O6Sb2W (P21/c) | DFT (r2SCAN) | bulk elastic modulus: 54 GPa
Bi2CaO6 (P321) | DFT (r2SCAN) | bulk elastic modulus: 108 GPa
BeS2Zn (Pmn21) | DFT (r2SCAN) | bulk elastic modulus: 86 GPa
InSe8V6 (P-3) | DFT (r2SCAN) | bulk elastic modulus: 56 GPa